Task: estimate the rev-vdW-DF2 result for rock-salt silver(I) bromide (Fm3̄m).
Answer: isotropic shear modulus 10.1 GPa, isotropic Young's modulus 28.1 GPa, isotropic Poisson's ratio 0.398, elastic constant C11 69.8 GPa, elastic constant C12 33.8 GPa and elastic constant C13 33.8 GPa
Measurements on it find a shear modulus of 8.78 GPa (rock salt, single crystal, 300 K, Hill average of measured single-crystal constants, ultrasonic pulse), a Young's modulus of 25.3 GPa, a Poisson's ratio of 0.401 (isotropic-solid value), a C11 of 56.3 GPa (cubic, single crystal, 298 K) and a C12 of 33 GPa (rock-salt, single crystal, 300 K).